Computed values

| formula | space group | case | theory | electron affinity [eV] |
|---|---|---|---|---|
| AlWO4 | Cmmm | (100) surface, ending in O over AlWO2, from the bulk band edges | r2SCAN+U | 5.7 |
| (100) La₂NiO₄ surface | No. 138 | terminated by half a layer of O over O, from the bulk band edges | r2SCAN+U | 2.5 |
| (100) CaFeO₆Ti₂ surface | No. 137 | terminated by Ca₂Fe₂O₄ over 3 O, from the bulk band edges | HSE06 | 2.0 |
| (100) Ba₃Ca₂SrTe₆ surface | No. 12 | terminated by Te over BaCaTe, from the bulk band edges | HSE06 | 2.7 |